Simulation summary

According to HSE06-D3(BJ)//r²SCAN+rVV10, the reaction La* + 3 Cl* + 2 THF(g) → La vacancy + LaCl3(THF)2(g) at a top La atom (originally bonded to 8 Cl) on LaCl3 (10-10) surface (1.96 nm² slab cell) (remark: not checked against measurements) has an energy change of the overall reaction per etched atom of 2.73 eV.
According to RPBE//r²SCAN+rVV10, the etch reaction CaF2(s) + TMEDA(g) → CaF2(TMEDA)(g) (TMEDA = tetramethylethylenediamine) of periodic bulk crystal of CaF2 (space group Fm-3m) (remark: only r2SCAN+rVV10 has a lab check's verdict) has an energy change of the overall reaction per etched atom of 1.94 eV.